DFT results

Calculations on the (001) surface of Hf2CrN3 (Immm) (18.4 Å film) with DFT-PBEsol yield a net moment of 0.4 μB/atom. Calculations on a two-dimensional structure of IrNiSe$_{4}$ (C2/m, #12) (layer count 3) with rev-vdW-DF2 yield a density of states within about 0.2 eV of the Fermi level of 0.581 states/eV per atom. With MS-B86bl, we obtain for a (11$\bar{2}$0)-oriented surface of VTi$_{3}$C$_{3}$N (R3m, #160) (7.5 Å slab) a density of states within about 0.2 eV of the Fermi level of 0.347 states/eV per atom. Calculations on YAuCuSi$_{2}$ (I$\bar{4}$m2, #119) with DFT-PBEsol yield a density of states within about 0.2 eV of the Fermi level of 0.210 states/eV per atom, a shear modulus (Hill average) of 68.13 GPa, a Young's modulus (Hill average) of 174.2 GPa, an elastic constant C11 of 208.0 GPa, an elastic constant C12 of 66.76 GPa and an elastic constant C13 of 101.4 GPa. With DFT-PBEsol, we obtain for a neutral Pt vacancy (4-fold site) in Y$_{2}$Pt$_{3}$AlSi$_{4}$ (P$\bar{4}$m2, #115) (relative to the pure elements, supercell of 30 atoms) a defect formation energy of 3.3 eV. Calculations on the (11-20) surface of BaAuSn (P-6m2) (7.3 Å film) with SG4 yield a work function of 3.2 eV. Calculations on a neutral Lu interstitial in LuPt2Si2 (P4/nmm) (30-atom cell, from the pure elements) with PET-MAD-S 1.6 (machine-learned potential) yield a defect formation energy of 3.1 eV. With DFT (r2SCAN), we obtain for a (100)-oriented surface of KAg$_{2}$SbSe$_{4}$ (I$\bar{4}$2m, #121) (10.5 Å slab) an electron affinity of 4.2 eV.